Simulation summary

We ran B3LYP-D4/C-PCM with 12 explicit outer waters on [Au(NH3)4]3+ in water (square planar, singlet) and found that its mean coordination bond length ⟨Au–NH3⟩ is 2.053 Å, its number of solute–outer water hydrogen bonds with the solute as donor is 12 and its number of H-bonds accepted from outer-shell waters is 0.00.